Compound & Symmetry & Theory & Frequency of the lowest Γ-point optical mode (negative values denote imaginary frequencies) [1/cm] \\
\hline
potassium antimonide (K$_{3}$Sb) & P6$_{3}$/mmc, no. 194 & CHGNet 0.3.0+D3(BJ) (machine-learned potential) & 32.45 \\
Cs3Na3O2Br2 & Fmmm & SevenNet-0+D3(BJ) (machine-learned potential) & -49.76 \\